Measurements on WB (I41/amd) find a = 3.115, c = 16.92 Å (α-MoB type, tetragonal) and a density of 15730 kg/m³ (tetragonal). α-WB (space group I41/amd) was studied in r²SCAN, where its a-axis lattice constant equals 3.132 Å, its length of lattice vector c equals 16.91 Å, its mass per unit volume equals 15.59 g/cm³, its average nearest-neighbor distance equals 2.104 Å and its shortest interatomic distance equals 1.889 Å. Cl_O (next to 3 Mg and 2 Zn) in ordered Mg₀.₅Zn₀.₅O (space group P6̄m2, #187) (1 in every 16 substituted) was studied in PBEsol, where its a-axis lattice constant equals 3.536 Å, its length of lattice vector c equals 4.361 Å, its avg. dopant–NN distance (5 neighbors) equals 2.341 Å and its change in cell volume per atom equals 5.484 %. Experiment gives BaTe (Fm-3m) a = 6.99 Å (rock-salt, 298 K) and a density of 5.13 g/cm³ (298 K). Within PBEsol, B1 barium monotelluride is found to have an a-axis lattice constant of 6.949 Å, a mass per unit volume of 5.244 g/cm³, an average nearest-neighbor distance of 3.475 Å and a shortest interatomic distance of 3.475 Å. Within PBEsol, Y₂ScInN₄ (space group R3m, #160) is found to have an a-axis lattice constant of 3.352 Å and a length of lattice vector c of 32.23 Å. N_O (site 2 of 2) in ordered Ge₀.₅Si₀.₅O₂ (space group C222₁, #20) (doped with 12.5% nitrogen) was studied in PBE, where its a-axis lattice constant equals 7.258 Å, its unit cell dimension b equals 7.279 Å, its length of lattice vector c equals 7.063 Å, its avg. dopant–NN distance (2 neighbors) equals 1.783 Å and its change in cell volume per atom equals 1.604 %. When TiGa3 (I4/mmm) is measured, a = 3.789, c = 8.734 Å (D022). D022-TiGa₃ (space group I4/mmm, #139) was studied in PBEsol, where its a-axis lattice constant equals 3.757 Å and its length of lattice vector c equals 8.700 Å. Within PBE, N substituting for O (next to 2 Ru and 1 Ti) in TiRuO4 (space group Cmmm) (25% N) is found to have an a-axis lattice constant of 6.563 Å, a unit cell dimension b of 6.954 Å, a length of lattice vector c of 2.986 Å, an avg. dopant–NN distance (3 neighbors) of 2.056 Å and a change in cell volume per atom of 5.266 %. ZrNiSi₂ (space group Pmn2₁, #31) was studied in PBE, where its a-axis lattice constant equals 3.881 Å, its unit cell dimension b equals 5.715 Å, its length of lattice vector c equals 5.227 Å, its mass per unit volume equals 5.904 g/cm³, its average nearest-neighbor distance equals 2.467 Å and its shortest interatomic distance equals 2.368 Å. Within PBEsol, C_N in Ti₃Zn₃N (space group Fd3̄m, #227) (1 in every 4 substituted) is found to have an a-axis lattice constant of 11.36 Å, an avg. dopant–NN distance (6 neighbors) of 2.123 Å and a change in cell volume per atom of 0.610 %. ordered Hf₀.₅Zr₀.₅O₂ (space group I4₁/a, #88) was studied in PBE, where its a-axis lattice constant equals 5.099 Å, its length of lattice vector c equals 10.51 Å, its mass per unit volume equals 8.111 g/cm³, its average nearest-neighbor distance equals 2.065 Å and its shortest interatomic distance equals 2.062 Å. boron monophosphide (space group P6₃/mmc, #194) was studied in r2SCAN+rVV10, where its a-axis lattice constant equals 3.202 Å and its length of lattice vector c equals 7.333 Å. Within PBE, Hf₂ZrTiO₈ (space group P4̄2m, #111) is found to have an a-axis lattice constant of 5.095 Å and a length of lattice vector c of 5.090 Å. Within PBE, P_Se in naumannite (silver(I) selenide) (1 in every 8 substituted) is found to have an a-axis lattice constant of 4.339 Å, a unit cell dimension b of 7.027 Å, a length of lattice vector c of 8.031 Å, an avg. dopant–NN distance (6 neighbors) of 2.575 Å and a change in cell volume per atom of -0.740 %. Nb_Ti in BaFe₂TiO₆ (space group R3, #146) (1 in every 4 substituted) was studied in PBE, where its a-axis lattice constant equals 5.410 Å, its length of lattice vector c equals 14.59 Å, its avg. dopant–NN distance (6 neighbors) equals 2.021 Å and its change in cell volume per atom equals 1.653 %. In the lab, Pd (Fm-3m) shows a = 3.89 Å (synthetic) and a density of 12.02 g/cm³ (cubic, 293 K). Pd (space group Fm-3m) was studied in PBE, where its a-axis lattice constant equals 3.940 Å, its mass per unit volume equals 11.55 g/cm³, its average nearest-neighbor distance equals 2.786 Å and its mean bond length at the Pd site for 12-fold coordination equals 2.786 Å. Within PBEsol, Ti4NbN5 (space group Immm) is found to have an a-axis lattice constant of 2.991 Å, a unit cell dimension b of 4.247 Å, a length of lattice vector c of 15.04 Å, a mass per unit volume of 6.159 g/cm³, an average nearest-neighbor distance of 2.103 Å and a shortest interatomic distance of 2.089 Å.